{"formula": "C diffusion along the Σ5 (310)[001] symmetric tilt grain boundary in fcc Rh", "xc": "RPBE", "remark": "the same calculation in r2SCAN missed its lab check", "energy change on segregation from the lowest-energy site in bulk Rh (negative if energetically favourable) [eV]": -0.70}
{"formula": "gaseous RuHF", "case": "name: fluorohydridoruthenium", "xc": "r²SCAN-D4//ωB97X-D3(BJ)", "remark": "not checked against measurements", "vertical detachment energy of the anion [eV]": 1.92}